K<sub>2</sub>Cu<sub>2</sub>Si<sub>3</sub>C (space group I4mm, No. 107); rVV10 (remark: doubtful: it includes the strain energy of another functional's geometry); KCuC<sub>2</sub>–KCuSi<sub>2</sub> mixing energy (P4/mmm endmembers as reference) 130.0 meV atom⁻¹